{"compound": "lone Mo adatom on the Mg-alloyed Al(111) surface, with Mg in 25% of top-layer sites", "method": "transition-state theory on r2SCAN+rVV10", "remark": "not checked against measurements; the adatom is metastable, as it's lower once it enters or rearranges the surface; a lower route may have been missed; functionals disagree on its spin; the added element's arrangement is assumed; the prefactor is assumed, and may be tenfold off", "Γex per path for adatom exchange with a surface atom at 25 °C [s⁻¹]": 1200, "Γex per path for adatom exchange with a surface atom at 100 °C [s⁻¹]": 96000, "Γex per path for adatom exchange with a surface atom at 250 °C [s⁻¹]": 1.3e+07, "Γex per path for adatom exchange with a surface atom at 400 °C [s⁻¹]": 2.1e+08}
{"compound": "individual Pt adatom on Cu(110) at +1.5% (tensile) in-plane biaxial strain", "method": "transition-state theory on r2SCAN+rVV10", "remark": "not checked against measurements; the prefactor is assumed, and may be tenfold off", "Γex per path for adatom exchange with a surface atom at 25 °C [s⁻¹]": 1.5e+06, "Γex per path for adatom exchange with a surface atom at 100 °C [s⁻¹]": 2.5e+07, "Γex per path for adatom exchange with a surface atom at 250 °C [s⁻¹]": 6.3e+08, "Γex per path for adatom exchange with a surface atom at 400 °C [s⁻¹]": 3.7e+09}